DFT results

[r²SCAN] orthorhombic Pd2Au5Zn (201) in No. 55 (remark: on (201), S next to Pd and Zn, H to Au and Pd): dissociative chemisorption energy of H2S with fragments on neighbouring sites at the r²SCAN level = -0.79 eV